DFT results

* HfTi3N4 in No. 194: r2SCAN density 7.80 g/cm³, energy above competing phases 63 meV/atom, cohesive energy 6.82 eV/atom, states at Fermi level 0.35 per eV per atom
* NiAuZn in No. 129: r2SCAN+rVV10 density 13.16 g/cm³, cohesive energy 3.60 eV/atom, states at Fermi level 0.529 per eV per atom